Simulation summary

Formula	Symmetry	Case	Theory	Result
LiNbO3-type lithium metatantalate	-	iron-on-tantalum substitution	r2SCAN	minimum Fe–O interatomic distance in charge state -3 2.00 Å; Fe dopant offset from the lattice site at q = -3 0.04 Å
MgZnO2	Pmc21	Fe on Zn's site, an ordered alloy	HSE06	minimum Fe–O interatomic distance in charge state +1 1.89 Å; Fe dopant offset from the lattice site at q = +1 0.01 Å; minimum Fe–O interatomic distance in charge state 0 1.99 Å; Fe dopant offset from the lattice site at q = 0 0.05 Å